First-principles data

| crystal | space group | method | ρλ product along [001] [10⁻¹⁶ Ω m²] |
|---|---|---|---|
| ScNi₂Si₂ | I4/mmm, tetragonal | r²SCAN | 6.518 |